B3LYP-D4/C-PCM gives the aqueous cleavage of the Si-Si bond of SiF3-Si(SiH3)2GeH3 (a cluster model of SiGe) by F⁻ (3 further explicit waters, etchant at 1 mol/L, associative path) (remark: this method missed its lab check; the vibrations don't confirm a saddle) a free energy difference at 25 °C between the two points that fix the ωB97M-V barrier (upper minus lower) of 64.1 kJ/mol.
DD-r²SCAN gives a Cu substitutional on Si in zinc-blende SiC (net magnetization 2 μB (q = -1), 1 μB (q = -2)) (remark: the spin is unsure; from an extrapolated curve; such barriers missed their lab check, and real ones can be far lower) a classical electron trapping barrier from configuration-coordinate potential energy curves, defect charge -1 before capture of 0.04 eV.